La<sub>4</sub>Te<sub>3</sub> in I-43d
functional: r²SCAN+rVV10
E<sub>f</sub>: -1.55 eV atom⁻¹

Ag<sub>4</sub>Y<sub>3</sub>Ge<sub>4</sub> in Immm
functional: r²SCAN+rVV10
E<sub>f</sub>: -0.59 eV atom⁻¹

BaSb<sub>2</sub> in P2<sub>1</sub>/m
functional: r²SCAN
E<sub>f</sub>: -0.90 eV atom⁻¹

Re<sub>2</sub>N in P6<sub>3</sub>/mmc
functional: rev-vdW-DF2
E<sub>f</sub>: -0.09 eV atom⁻¹
experimental value: Re2N (phase not stated): formation enthalpy 4.1 kJ/mol (298 K)

β1-ZnPd
functional: r²SCAN
E<sub>f</sub>: -0.59 eV atom⁻¹

Mn6FeCo5 in Immm
functional: r²SCAN
E<sub>f</sub>: -0.09 eV atom⁻¹

PrRbO<sub>2</sub> in R-3m
functional: r²SCANh
E<sub>f</sub>: -2.76 eV atom⁻¹

Sr<sub>3</sub>P<sub>4</sub> in Fdd2
functional: r²SCAN+rVV10
E<sub>f</sub>: -1.16 eV atom⁻¹

FeTlF<sub>6</sub> in R-3
functional: r²SCAN
E<sub>f</sub>: -2.29 eV atom⁻¹

CdIn4Sb4Se in R3m
functional: r²SCAN
E<sub>f</sub>: -0.33 eV atom⁻¹

Mg4As2O9 in P-3c1
functional: HSE
E<sub>f</sub>: -2.13 eV atom⁻¹

Y3Sn in Pm-3m
functional: GGA-PBEsol
E<sub>f</sub>: -0.47 eV atom⁻¹

GaY<sub>3</sub>Se<sub>2</sub> in C2/m
functional: r²SCAN
E<sub>f</sub>: -1.63 eV atom⁻¹

Sc<sub>2</sub>SbS in Pnma
functional: r²SCAN+rVV10
E<sub>f</sub>: -1.65 eV atom⁻¹

Zn<sub>7</sub>CaO<sub>8</sub> in P3m1
functional: r²SCAN
E<sub>f</sub>: -1.79 eV atom⁻¹

Hg2SnGeAs4 in I-4
functional: r²SCAN+rVV10
E<sub>f</sub>: -0.01 eV atom⁻¹

SnZnSbP in I2<sub>1</sub>2<sub>1</sub>2<sub>1</sub>
functional: r²SCAN+rVV10
E<sub>f</sub>: -0.12 eV atom⁻¹

Ni<sub>3</sub>Y<sub>3</sub>Sb<sub>4</sub> in I-43d
functional: r²SCAN+rVV10
E<sub>f</sub>: -0.89 eV atom⁻¹

HfSi<sub>2</sub>O<sub>6</sub> in C2/c
functional: r²SCAN
E<sub>f</sub>: -3.26 eV atom⁻¹

W<sub>2</sub>Na<sub>2</sub>O<sub>7</sub> in Cmc2<sub>1</sub>
functional: r²SCANh
E<sub>f</sub>: -2.30 eV atom⁻¹
experimental value: W2Na2O7 (Cmce): formation enthalpy -574.8 kcal/mol (298 K)

KBaCu2Te4 in I4mm
functional: GGA-PBEsol
E<sub>f</sub>: -0.69 eV atom⁻¹

ZnMgTeSe in P3m1
functional: r²SCAN
E<sub>f</sub>: -0.99 eV atom⁻¹

Sc6Al2O in Fm-3m
functional: r²SCAN
E<sub>f</sub>: -0.96 eV atom⁻¹

Hg<sub>10</sub>Pt<sub>3</sub>Cs<sub>4</sub> in I4/mmm
functional: r²SCAN
E<sub>f</sub>: -0.33 eV atom⁻¹